Calculated properties

ωB97M-V//ωB97X-D3(BJ) predicts that gaseous Cr(CO)5(OH2) (name: aquapentacarbonylchromium) has a weight of Cr-centered 3d orbitals in the vertical-ionization hole orbital of 70 %, a weight of O-centered 2p orbitals in the vertical-ionization hole orbital of 17 %, a weight of C-centered 2p orbitals in the vertical-ionization hole orbital of 10 % and a √⟨r²⟩ of the orbital emptied upon vertical ionization of 1.6 Å.